First-principles data

GGA-PBEsol run on tetragonal ZrSiSe (space group P4/nmm) finished: bulk modulus K = 122 GPa [experimental value: bulk modulus = 80 GPa (tetragonal P4/nmm, 298 K, Birch-Murnaghan fit, B0' = 16, high-pressure synchrotron XRD)]
PET-OMAD-S (machine-learned potential) run on orthorhombic BAl2P2As (space group Imm2) finished: bulk modulus K = 94 GPa